ZnS [F-43m], antiphase boundary on (112), after sliding sideways from the ideal structure, mean of two inequivalent boundaries / r2SCAN / expansion normal to the fault plane 0.237 Å